| Formula | Symmetry | Case | Functional | Remark | Result |
|---|---|---|---|---|---|
| titanium-doped Hf0.5Zr0.5O2, antipolar orthorhombic phase (Pbca), dopant concentration 6.25% of cation sites | - | polar-phase (111) in-plane lattice, ε∥ = +2%, this phase in its lowest-energy epitaxial orientation, single quasirandom Hf15Zr15Ti2O64 supercell | HSE06 on r2SCAN+rVV10 geometries | not checked against measurements | relative energy (polar Pca2_1 film = 0) 17.5 meV per formula unit |
| CF3COOH on the (101) face of low-cristobalite SiO2 bearing 4.9 single silanol groups per nm² | - | 0.61 intact molecules per nm² | r2SCAN+rVV10 | - | surface preparation energy (distortion to the adsorption geometry) 0.25 eV; adsorbate preparation energy 0.13 eV; E_int between the deformed adsorbate and surface -1.30 eV; nonlocal vdW term of the adsorption energy -0.23 eV |
| amorphous InGaZnO4 (a-InGaZnO4) | - | O atom (bonded to 3 In and 1 Zn; 2.64 Å from the defect) at an O vacancy (charge 0; the missing O was bonded to 3 In and 1 Zn; nearest metals Zn at 1.6 Å, In at 2.0 Å, In at 2.3 Å, In at 2.5 Å and Zn at 3.0 Å) | HSE06 on r2SCAN geometries | such values missed their lab check; a learned potential made the glass | C_Q(¹⁷O) 1.85 MHz |
| dissociative (e,2e) reaction of gas-phase NiOCl leading to neutral NiO and the Cl⁺ ion | - | - | B2GP-PLYP-D3(BJ)//ωB97X-D3(BJ) | not checked against measurements; spin-contaminated | thermodynamic energy threshold E_thr at 0 K 16.66 eV |
| reactant complex of the gas-phase reaction Al(CH3CH(CH3)O)(CH3)2 + cyclo[NHSiH2NHSiH2] → Al(cyclo[NSiH2NHSiH2])(CH3)2 + CH3CH(CH3)OH | - | singlet; second reactant: a molecular model of a silazane ring of two Si; surface modeled: silicon nitride | PW6B95-D3(BJ)//ωB97X-D3(BJ) | not checked against measurements; a structure keeps a stray imaginary mode | H − H(separated reactants) at 298 K -93.8 kJ/mol |
| (0001) face of 4H-SiC with one hydrogen atom bonded to every surface silicon atom | - | etch step (*C)3SiH + HCl(g) → (*C)3SiCl + H2(g) (HCl replacing H), periodic slab with a lateral area of 0.98 nm² | transition-state theory on HSE06-D3(BJ)//r2SCAN+rVV10 | r2SCAN+rVV10 missed its lab check on barriers; on the hexagonally stacked one of this polytype's two terraces | log₁₀[r(1 Torr, 25 °C)/s⁻¹] for reaction from the gas phase (r per free site) -23.5; log₁₀[r(1 Torr, 250 °C)/s⁻¹] for reaction from the gas phase (r per free site) -12.2; log₁₀[r(1 Torr, 600 °C)/s⁻¹] for reaction from the gas phase (r per free site) -6.0; log₁₀[k(25 °C)/s⁻¹] for reaction from the adsorbed complex -17.4; log₁₀[k(250 °C)/s⁻¹] for reaction from the adsorbed complex -5.2 |
| Cl-atom loss on electron ionization of gaseous SnCl3(OSiH3) (products: SnCl2(OSiH3)⁺ + Cl + 2 e⁻) | - | - | B2GP-PLYP-D3(BJ)//ωB97X-D3(BJ) | not checked against measurements | thermodynamic energy threshold E_thr at 0 K 11.95 eV |
| elementary step Ir(CO)3* + * → Ir(CO)2* + CO* on Ir(111) | - | - | harmonic transition-state theory on RPBE//rev-vdW-DF2 | - | log₁₀ of the forward rate constant kf (s⁻¹) at 200 °C 12.4; log₁₀ of the forward rate constant kf (s⁻¹) at 300 °C 12.5; log₁₀ of the forward rate constant kf (s⁻¹) at 400 °C 12.6; log10 of the reverse rate constant in s⁻¹ at 300 °C, per site at unit coverages 8.7 |
| Al(CH3)3(ads) on Ru(10-15) | - | - | rev-vdW-DF2 | some starts fell apart, so it may be short-lived | vibrational zero-point energy change accompanying adsorption 0.01 eV; net Bader charge of the adsorbate 0.45 e; adsorption-induced work function change at a coverage of one adsorbate per 1.35 nm² -0.38 eV; harmonic ν_max of the adsorbate 3005 cm⁻¹ |
| isolated Co atom on a suspended pristine 1T-SnS2 monolayer | - | - | rev-vdW-DF2 on r2SCAN+rVV10 geometries | not checked against measurements | barrier to cross the sheet from its landing position 2.07 eV |
| NbSi2 (niobium disilicide) | P6_222 | copper dopant on a niobium site (Cu_{Nb}) | RPBE + defect scattering theory | not checked against measurements | orientationally averaged specific residual resistivity (dilute limit) 83.0 μΩ cm per at.% |
| gas-phase dissociative electron attachment e⁻ + TeH(OSiMe3) → TeH⁻ + OSiMe3 | - | - | r2SCAN-D4//ωB97X-D3(BJ) | not checked against measurements | thermodynamic energy threshold E_thr at 0 K 0.46 eV |
| Mo–H bond cleavage (MoH* → Mo* + H*) on the Si termination of hexagonal MoSi2(10-11) | - | - | r2SCAN+rVV10//rev-vdW-DF2 | the same calculation in rev-vdW-DF2 missed its lab check; the barrier may be too low, as DFT didn't follow the whole path | activation energy from the adsorbed reactant 0.40 eV |
| intermediate of the gas-phase ligand exchange Ir(acac)(CO)2 + AlCl3 → IrCl(CO)2 + Al(acac)Cl2 | - | singlet, with both the old and the new bonds; acac: acetylacetonate | r2SCAN-D4//ωB97X-D3(BJ) | not checked against measurements | H − H(separated reactants) at 298 K -124.1 kJ/mol |
| AlN(10-10), with one NH2 on each top Al and one H on each top N, after adsorbing 4.3 HCl per nm² | - | lateral cell area of 0.93 nm² | r2SCAN+rVV10 | - | number of severed backbonds in the slab cell 0.0 |
| Li-Ru-Ga compound LiRuGa2 | Fm-3m | single-crystalline, (111) top surface, I ∥ [10-1], specularity parameter p = 0 at all surfaces | r2SCAN + a Boltzmann size-effect model | not checked against measurements; its bulk resistivity comes from a calculation that missed its lab check | 295 K resistivity of a square nanowire, 5 nm × 5 nm cross-section 39.8 μΩ-cm; 295 K resistivity of a square nanowire, 10 nm × 10 nm cross-section 31.2 μΩ-cm; 295 K resistivity of a square nanowire, 20 nm × 20 nm cross-section 27.0 μΩ-cm |
| B penetration into NiAl(110) (Al/Ni termination) | - | 1.4 B/nm², most stable site at depth ≤ 2.15 Å → most stable site at 2.15–4.3 Å depth | rev-vdW-DF2 | not checked against measurements | ZPE-uncorrected overall barrier 1.02 eV; zero-point energy correction to the barrier -0.01 eV; preexponential factor A at 300 °C 7.2e+12 s⁻¹ |
| the gas-phase dissociative electron attachment e⁻ + ZrI4 → ZrI3 + I⁻ | - | - | B2GP-PLYP-D3(BJ)//ωB97X-D3(BJ) | not checked against measurements | thermodynamic energy threshold E_thr at 0 K 0.72 eV |
| Ge (germanium) | - | substitutional cobalt atom (Co_{Ge}), net spin moment: 1 μB for charge 0, 2 μB for charge -1 | HISS | may be a broken-symmetry spin state; depends on the cell's size; such barriers missed their lab check, and real ones can be far lower | Marcus barrier for valence-band hole capture by the -1 charge state 0.09 eV |
| bare molybdenum(110) | - | reaction Ru(C6H6)(chd) → C12H13Ru* + H* (by C-H scission; Ru(C6H6)(chd) = (benzene)(1,3-cyclohexadiene)ruthenium), cell footprint 1.12 nm², gas pressure set to 10 Pa | transition-state theory on r2SCAN+rVV10 | this method missed its lab check on sticking probabilities; crowded by its periodic images; the adsorbed molecule has a nearly broken bond | activation energy for reaction out of the adsorbed state from the Arrhenius equation at 250 °C 1.27 eV; base-10 logarithm of the Arrhenius A factor for reaction from the adsorbed precursor state in s⁻¹ at 250 °C 13.0; log10 of the rate constant from the adsorbed state in s⁻¹ at 250 °C 0.7 |
| monoclinic (P21/c) HfO2 with Nb on 12.5% of cation sites and N on 6.25% of anion sites | - | fully relaxed, single Hf28Nb4O60N4 SQS | HSE06 on r2SCAN+rVV10 geometries | not checked against measurements | calculated electronic band gap (counting any defect levels) 4.10 eV |
| interstitial H in a non-crystalline In-Ga-Zn mixed oxide (In:Ga:Zn = 1:3:2 by moles of metal) | - | charge state -1, OH group bound to Ga (1.86 Å) and Zn (2.07 Å) through O, H···O distance to the next O 2.82 Å | DFT (r2SCAN) | a learned potential made the glass; this method's wavenumbers just missed their lab check | harmonic wavenumber of the O–H stretching mode 3701 cm⁻¹; O–H distance 0.969 Å; Bader charge of H 0.59 e |
| isolated Ru⁰–Ir⁰ atom pair | - | lowest-energy state found, with respect to the isolated atoms | scalar-relativistic PBE0 | not checked against measurements | interaction energy ΔE_int at 0.4 Å 7669.4 eV; interaction energy ΔE_int at 0.45 Å 5319.1 eV; interaction energy ΔE_int at 0.5 Å 3768.0 eV; interaction energy ΔE_int at 0.6 Å 2039.7 eV; interaction energy ΔE_int at 0.7 Å 1171.3 eV; interaction energy ΔE_int at 0.8 Å 681.9 eV |
| CH3 adsorbed on Ni-terminated δ-Ni2Si(100) (axes b < a < c) | - | - | RPBE//rev-vdW-DF2 | the same calculation in rev-vdW-DF2 missed its lab check on binding energies | Gibbs free energy change on adsorption (harmonic) at 200 °C and 10 Pa -0.37 eV; Gibbs free energy change on adsorption (harmonic) at 300 °C and 10 Pa -0.12 eV; Gibbs free energy change on adsorption (harmonic) at 400 °C and 10 Pa 0.12 eV |
| dissociative (e,2e) reaction of gas-phase NbO(OH)3 leading to neutral Nb(OH)3 and the O⁺ ion | - | - | ωB97M-V//ωB97X-D3(BJ) | not checked against measurements; a ground state's spin is unsure | thermodynamic energy threshold E_thr at 0 K 21.44 eV |
| pristine (-111) facet of m-HfO2 | - | surface Hf atom (bonded to 6 O, and to Br of the adsorbate; 1.1 Å below the adsorbate-free surface's top heavy atom) beside intact adsorbed HBr, θ = 0.76 nm⁻² | r2SCAN on r2SCAN+rVV10 geometries | at best metastable, as a reacted form is lower | Bader effective charge of hafnium in the ground state 2.62 e; q_Bader(Hf) with the core hole (hole charge included) 2.74 e |
| InP (indium(III) phosphide) | - | scandium dopant on an indium site (Sc_{In}), using elemental reference phases for the atomic chemical potentials | rev-vdW-DF2 with HSE06 band edges | not checked against measurements | formation energy with the Fermi level at midgap -1.37 eV; ground-state defect charge for EF − EV = Eg/2 0.00 e |
| gaseous CF3CF(CF2)CN | - | - | ωB97M-V//ωB97X-D3(BJ) | not checked against measurements | adiabatic ionization potential 9.13 eV |
| hydroxylated hexagonal La2O3(0001), with 10.0 OH per nm² | - | band of the bend of OH bonded to three La (the 3rd highest in wavenumber of 6 such; one mode per cell), 1.2 nm² cell | DFT (PBEsol) | such values missed their lab check in r2SCAN+rVV10; one of several forms of this termination | band position (harmonic approximation) 842 cm⁻¹ |
| bare RuAl(110) | - | surface Ru atom (bonded to 6 Al and 4 Ru, and to 3 C of the adsorbate; 0.1 Å above the adsorbate-free surface's top heavy atom) beside reacted hexafluorobutadiene (split into 3 × F (on Al and Ru) and C4F3 (on Al and Ru)), coverage 1.00 per nm² | r2SCAN ΔSCF on r2SCAN+rVV10 geometries | its lab check passed, but had no case like this; other products may be lower | Ru 3d5/2 binding energy shift relative to the substrate peak 0.87 eV; initial-state contribution to the substrate-referenced ruthenium 3d5/2 binding-energy shift 0.80 eV; Ru 3d5/2 XPS shift due to final-state effects, measured from the substrate's own peak 0.07 eV |
| wurtzite Al0.67Sc0.33N with Mg on 4.17% of the cation sites and O on 4.17% of the anion sites | - | stress-free, single Al30Sc16Mg2N46O2 special quasirandom structure, lowest-barrier path found without constraints for polarization reversal in 48 formula units | DFT (PBEsol) | not checked against measurements | energy barrier to polarisation reversal, ΔEb 31.4 meV per formula unit |
| non-polar orthorhombic HfO2 (space group Pbcn) doped with 3.12 cat.% Sr and charge-balanced by oxygen vacancies on 1.56% of oxygen sites | - | polar-phase (001) in-plane lattice, ε∥ = -3%, this phase in its lowest-energy epitaxial orientation, single quasirandom Hf31SrO63 supercell | DFT (r2SCAN) | not checked against measurements | shortest axis of the pseudocubic unit cell 4.884 Å; median of the three pseudocubic lattice parameters 5.101 Å; long-axis lattice parameter of the pseudocubic cell 5.809 Å |